Computed values

BEEF-vdW gives the (001) surface of Zr2ZnC (space group Cmcm) (9.1 Å film) a work function of 4.00 eV. HSE06 gives the (10-10) surface of WCoGe (space group P-62m) (15.6 Å film) a work function of 4.41 eV. vdW-DF3-opt2 gives a film with its surfaces parallel to the (110) planes of Ir₂Co₂NiAl₅ (~8 Å slab cut parallel to {101} of the tetragonal parent structure, with Si occupying the outermost Al sites) a work function of 4.84 eV. r2SCAN predicts that a (001) slab of Ti₅VGa₆ (space group Immm, no. 71) (17.5 Å thick film) has a work function of 4.07 eV. HSE06 gives a (100) slab of Mg₂Pd₂In₃ (space group C2/m, no. 12) (13.7 Å thick film) a work function of 4.04 eV. PBEsol+D3(BJ) predicts that a (110) slab of LiCu₂Si (space group Fm3̄m, no. 225) (8.0 Å thick film) has a work function of 4.02 eV. r²SCAN+rVV10 predicts that a (110) slab of SnTe₃ (space group P4/mmm, no. 123) (15.7 Å thick film) (remark: doubtful) has a work function of 4.65 eV. r2SCAN predicts that a (101̄0) slab of Ti₂Sn (space group P6₃/mmc, no. 194) (16.3 Å thick film) has a work function of 4.21 eV. PBEsol predicts that the (110) surface of CoNiGeSi (space group Pmm2) (6.7 Å film) has a work function of 4.80 eV. r2SCAN gives a (001) slab of InNiO₃ (space group Pnma, no. 62) (7.6 Å thick film) a work function of 6.10 eV. PBEsol gives W_Ta (site 1 of 3) in a sheet of Ta₅S₈ (on 1 of 10 sublattice sites) a work function of 5.77 eV. PBEsol predicts that the (11-20) surface of MnCuGa (space group P63/mmc) (8.2 Å film) has a work function of 4.79 eV. PBEsol predicts that a (112̄0) slab of Ca₃InO (space group P6₃/mmc, no. 194) (10.2 Å thick film) has a work function of 3.32 eV. mBEEF predicts that a (010) slab of Nb₅Cr (space group Cmmm, no. 65) (13.4 Å thick film) has a work function of 4.52 eV. PBEsol gives a film with its surfaces parallel to the (110) planes of Sr₂Ir (about 8 Å thick, with rhodium in place of the outermost iridium) a work function of 2.87 eV. HSE06 predicts that a (100) slab of TiTaSi (space group P4/nmm, no. 129) (10.7 Å thick film) has a work function of 4.05 eV. LDA predicts that the (100) surface of ZrMnPt2 (space group I4/mmm) (8.0 Å film) has a work function of 4.09 eV. PBEsol gives a neutral Te-on-Bi antisite in a sheet of SiBiTe3 (30-atom cell) a work function of 4.13 eV. r2SCAN gives a (110) slab of MgIrZn (space group I4mm, no. 107) (8.9 Å thick film) a work function of 4.43 eV. v2-sregTM gives a film with its surfaces parallel to the (112̄0) planes of TiAuAl (about 11 Å thick, with tin in place of the outermost aluminum) a work function of 4.51 eV. r2SCAN gives a (101) slab of FePt₅ (space group P4/mmm, no. 123) (8.0 Å thick film) a work function of 5.27 eV. PBEsol gives a (101̄1) slab of Pt₇Ag₆ (space group R3̄m, no. 166) (13.5 Å thick film) a work function of 4.88 eV. r2SCAN predicts that a (100) slab of ordered Zr₀.₅Ti₀.₅Si (space group Pmn2₁, no. 31) (5.6 Å thick film) has a work function of 3.89 eV. HSE03+SOC predicts that a film with its surfaces parallel to the (112̄0) planes of Co₂NiSi₃ (parent-cubic {110} orientation, thickness of about 8 Å, with replacement of the outermost cobalt by manganese) has a work function of 4.77 eV.